bare W(110) surface, dicarbonyl(methylcyclopentadienyl)(nitrosyl)molybdenum adsorbed on a full inhibitor layer of acetic acid (bound by AcOH → C2H3O2* + ½ H2; 7.4 per nm²), less one molecule per cell,, in-plane cell area 1.48 nm², pressure of the gas 10 Pa; transition-state theory on rev-vdW-DF2//r²SCAN+rVV10 (remark: not checked against measurements; with estimated vibrations); log₁₀ of the equilibrium fractional surface coverage of the undissociated molecule at 250 °C, reactions excluded: -10.8
non-crystalline Si3N4 with 4.3 surface NH2 and 4.3 surface NH per square nanometer, bis(acetylacetonato)dioxomolybdenum adsorbed on a full inhibitor layer of acetic acid (bound by AcOH + NH2* → C2H3O2* + NH3; 4.3 per nm²), in-plane cell area 1.16 nm², pressure of the gas 10 Pa; transition-state theory on optB88-vdW//r²SCAN+rVV10 (remark: not checked against measurements; one patch of a glass that a learned potential made; the slab has a lower form; with estimated vibrations); log₁₀ of the equilibrium fractional surface coverage of the undissociated molecule at 250 °C, reactions excluded: -3.4
OH-terminated amorphous HfO2 (6.7 OH nm⁻²), PCl3 adsorbed, in-plane cell area 1.19 nm², pressure of the gas 10 Pa; transition-state theory on HSE06-D3(BJ)//r²SCAN+rVV10 (remark: not checked against measurements; one patch of a glass that a learned potential made); log₁₀ of the equilibrium fractional surface coverage of the undissociated molecule at 250 °C, reactions excluded: -3.8
OH-terminated amorphous SiO2 (4.1 OH nm⁻²), (cyclopentadienyl)tris(dimethylamido)hafnium adsorbed, in-plane cell area 1.45 nm², pressure of the gas 10 Pa; transition-state theory on optB88-vdW//r²SCAN+rVV10 (remark: not checked against measurements; one patch of a glass that a learned potential made; the slab has a lower form); log₁₀ of the equilibrium fractional surface coverage of the undissociated molecule at 250 °C, reactions excluded: -2.9
bare Cu(111), RuO4 adsorbed on a full inhibitor layer of butanethiol (bound by BuSH → C4H9S* + ½ H2; 6.1 per nm²), less one molecule per cell,, 1.48 nm² cell, gas at 10 Pa; transition-state theory on rev-vdW-DF2//r²SCAN+rVV10 (remark: not checked against measurements; its electronic state is in doubt; with estimated vibrations); log₁₀ of the equilibrium fractional surface coverage of the undissociated molecule at 250 °C, reactions excluded: 0.0
bare Ru(0001) surface, tricarbonyl(2,3-dimethylbutadiene)ruthenium adsorbed on a full inhibitor layer of (dimethylamino)trimethylsilane (bound by SiMe3(NMe2) → SiC5H14N* + ½ H2; 1.9 per nm²), in-plane cell area 1.57 nm², pressure of the gas 10 Pa; transition-state theory on rev-vdW-DF2//r²SCAN+rVV10 (remark: not checked against measurements; it binds more strongly between the inhibitors; with estimated vibrations); log₁₀ of the equilibrium fractional surface coverage of the undissociated molecule at 250 °C, reactions excluded: -11.0
amorphous Al2O3 with 7.2 OH per nm², MoO2Cl2 adsorbed on a full inhibitor layer of (dimethylamino)trimethylsilane (bound by SiMe3(NMe2) + H* → SiC3H9* + C2H7N; 2.7 per nm²), 1.11 nm² cell, gas at 10 Pa; transition-state theory on r²SCAN+rVV10 (remark: not checked against measurements; one patch of a glass that a learned potential made; the slab has a lower form; with estimated vibrations); log₁₀ of the equilibrium fractional surface coverage of the undissociated molecule at 400 °C, reactions excluded: -8.5